{"formula": "MgCuZn4O6", "sg": "P3", "xc": "PBEsol+DMFT", "largest screened d-shell local moment in the paramagnetic phase [μ_B]": 0.946, "largest instantaneous d-electron local moment [μ_B]": 0.976}
{"formula": "Ni6FeHf", "sg": "P4/mmm", "case": "uniaxially strained by +2% along [001]", "xc": "PBEsol+DMFT", "largest screened d-shell local moment in the paramagnetic phase [μ_B]": 2.672, "largest instantaneous d-electron local moment [μ_B]": 2.850}
{"formula": "MnV3Zn2O8", "sg": "R-3m", "case": "biaxial ε∥ = +0.75%, (0001) plane", "xc": "PBEsol+DMFT", "largest screened d-shell local moment in the paramagnetic phase [μ_B]": 4.604, "largest instantaneous d-electron local moment [μ_B]": 4.650}
{"formula": "D023 MnPd3", "sg": "I4/mmm", "case": "-2% biaxial strain in the (100) plane", "xc": "PBEsol+DMFT", "largest screened d-shell local moment in the paramagnetic phase [μ_B]": 4.097, "largest instantaneous d-electron local moment [μ_B]": 4.177}
{"formula": "Rh3NiAl4", "sg": "P4/mmm", "xc": "PBEsol+DMFT", "largest screened d-shell local moment in the paramagnetic phase [μ_B]": 0.080, "largest instantaneous d-electron local moment [μ_B]": 1.117, "m*/m_band": 1.141}
{"formula": "MoV2Se6", "sg": "P-6m2", "case": "uniaxially strained by +2% along [11-20], zero transverse strain", "xc": "PBEsol+DMFT", "largest screened d-shell local moment in the paramagnetic phase [μ_B]": 0.614, "largest instantaneous d-electron local moment [μ_B]": 1.875, "m*/m_band": 1.651}
{"formula": "Rh4Fe", "sg": "R-3m", "case": "at 8 GPa", "xc": "PBEsol+DMFT", "largest screened d-shell local moment in the paramagnetic phase [μ_B]": 1.976, "largest instantaneous d-electron local moment [μ_B]": 2.531, "m*/m_band": 2.438}
{"formula": "Mo2PtCo5", "sg": "Amm2", "xc": "PBEsol+DMFT", "largest screened d-shell local moment in the paramagnetic phase [μ_B]": 0.362, "largest instantaneous d-electron local moment [μ_B]": 1.782, "m*/m_band": 1.591}
{"formula": "Ni4In", "sg": "Immm", "xc": "PBEsol+DMFT", "largest screened d-shell local moment in the paramagnetic phase [μ_B]": 0.381, "largest instantaneous d-electron local moment [μ_B]": 1.041, "m*/m_band": 2.254}
{"formula": "MgZnMo2As4", "sg": "P-3m1", "xc": "PBEsol+DMFT", "largest screened d-shell local moment in the paramagnetic phase [μ_B]": 0.132, "largest instantaneous d-electron local moment [μ_B]": 1.796, "m*/m_band": 1.170}
{"formula": "Co4MgCa", "sg": "F-43m", "case": "uniaxially strained by +0.75% along [001]", "xc": "PBEsol+DMFT", "largest screened d-shell local moment in the paramagnetic phase [μ_B]": 0.704, "largest instantaneous d-electron local moment [μ_B]": 1.519, "m*/m_band": 2.425}
{"formula": "AuCoMn2Sb2", "sg": "P-4m2", "xc": "PBEsol+DMFT", "largest screened d-shell local moment in the paramagnetic phase [μ_B]": 3.740, "largest instantaneous d-electron local moment [μ_B]": 3.853}
{"formula": "Co5Ge3", "sg": "Cmmm", "case": "biaxial ε∥ = +1.2%, (010) plane", "xc": "PBEsol+DMFT", "largest screened d-shell local moment in the paramagnetic phase [μ_B]": 0.414, "largest instantaneous d-electron local moment [μ_B]": 1.443, "m*/m_band": 1.620}
{"formula": "V5Ge3", "sg": "P63/mcm", "xc": "PBEsol+DMFT", "largest screened d-shell local moment in the paramagnetic phase [μ_B]": 0.616, "largest instantaneous d-electron local moment [μ_B]": 2.031, "m*/m_band": 1.570}
{"formula": "Co6SiSb", "sg": "P4/mmm", "xc": "PBEsol+DMFT", "largest screened d-shell local moment in the paramagnetic phase [μ_B]": 0.540, "largest instantaneous d-electron local moment [μ_B]": 1.508, "m*/m_band": 1.742}
{"formula": "NiLiAs", "sg": "F-43m", "xc": "PBEsol+DMFT", "largest screened d-shell local moment in the paramagnetic phase [μ_B]": 0.078, "largest instantaneous d-electron local moment [μ_B]": 0.991, "m*/m_band": 1.301}
{"formula": "AlTaTi", "sg": "P63/mmc", "xc": "PBEsol+DMFT", "largest screened d-shell local moment in the paramagnetic phase [μ_B]": 0.000, "largest instantaneous d-electron local moment [μ_B]": 1.634, "m*/m_band": 1.076}
{"formula": "InCo2MnN", "sg": "P4/mmm", "case": "uniaxially strained by -0.8% along [001]", "xc": "PBEsol+DMFT", "largest screened d-shell local moment in the paramagnetic phase [μ_B]": 2.605, "largest instantaneous d-electron local moment [μ_B]": 2.994}
{"formula": "SnCuPd2", "sg": "P4/mmm", "xc": "PBEsol+DMFT", "largest screened d-shell local moment in the paramagnetic phase [μ_B]": 0.015, "largest instantaneous d-electron local moment [μ_B]": 0.664, "m*/m_band": 1.018}
{"formula": "Ti2Te3", "sg": "R-3", "case": "-3% biaxial strain in the (10-10) plane", "xc": "PBEsol+DMFT", "largest screened d-shell local moment in the paramagnetic phase [μ_B]": 0.355, "largest instantaneous d-electron local moment [μ_B]": 1.651, "m*/m_band": 1.314}
{"formula": "HMnOBr", "sg": "Pmc21", "case": "on the lattice of HMnOCl", "xc": "PBEsol+DMFT", "largest screened d-shell local moment in the paramagnetic phase [μ_B]": 4.855, "largest instantaneous d-electron local moment [μ_B]": 4.869}
{"formula": "manganese diboride", "sg": "P6/mmm", "case": "uniaxially strained by +2.4% along [0001]", "xc": "PBEsol+DMFT", "largest screened d-shell local moment in the paramagnetic phase [μ_B]": 1.631, "largest instantaneous d-electron local moment [μ_B]": 2.373}
{"formula": "VNi2AgS4", "sg": "P-42m", "case": "+2% (001) biaxial strain, out-of-plane dimension fixed", "xc": "PBEsol+DMFT", "largest screened d-shell local moment in the paramagnetic phase [μ_B]": 0.442, "largest instantaneous d-electron local moment [μ_B]": 1.765, "m*/m_band": 1.939}
{"formula": "VZr2S4Se2", "sg": "P3m1", "case": "pressure: 4 GPa", "xc": "PBEsol+DMFT", "largest screened d-shell local moment in the paramagnetic phase [μ_B]": 0.637, "largest instantaneous d-electron local moment [μ_B]": 1.895, "m*/m_band": 1.555}
{"formula": "SnNi2Sb", "sg": "P-6m2", "case": "biaxial ε∥ = +2.25%, (11-20) plane", "xc": "PBEsol+DMFT", "largest screened d-shell local moment in the paramagnetic phase [μ_B]": 0.058, "largest instantaneous d-electron local moment [μ_B]": 0.964, "m*/m_band": 1.245}
{"formula": "AuCuPt2Mn4", "sg": "C222", "xc": "PBEsol+DMFT", "largest screened d-shell local moment in the paramagnetic phase [μ_B]": 3.837, "largest instantaneous d-electron local moment [μ_B]": 3.943}
{"formula": "YNi2P2", "sg": "P4/nmm", "xc": "PBEsol+DMFT", "largest screened d-shell local moment in the paramagnetic phase [μ_B]": 0.048, "largest instantaneous d-electron local moment [μ_B]": 0.998, "m*/m_band": 1.174}
{"formula": "InTiBr6", "sg": "R-3", "xc": "PBEsol+DMFT", "largest screened d-shell local moment in the paramagnetic phase [μ_B]": 0.519, "largest instantaneous d-electron local moment [μ_B]": 1.470, "m*/m_band": 1.568}
{"formula": "Co3Mn", "sg": "P63/mmc", "case": "biaxial ε∥ = -1%, (0001) plane", "xc": "PBEsol+DMFT", "largest screened d-shell local moment in the paramagnetic phase [μ_B]": 1.099, "largest instantaneous d-electron local moment [μ_B]": 2.311, "m*/m_band": 1.860}
{"formula": "Mo3Ge", "sg": "Pm-3m", "xc": "PBEsol+DMFT", "largest screened d-shell local moment in the paramagnetic phase [μ_B]": 0.141, "largest instantaneous d-electron local moment [μ_B]": 1.728, "m*/m_band": 1.137}
{"formula": "Sn4RhIr", "sg": "P4/mmm", "xc": "PBEsol+DMFT", "largest screened d-shell local moment in the paramagnetic phase [μ_B]": 0.030, "largest instantaneous d-electron local moment [μ_B]": 1.101, "m*/m_band": 1.014}
{"formula": "chromic phosphate", "sg": "Cmcm", "case": "pressure: 15 GPa", "xc": "PBEsol+DMFT", "largest screened d-shell local moment in the paramagnetic phase [μ_B]": 2.931, "largest instantaneous d-electron local moment [μ_B]": 3.067}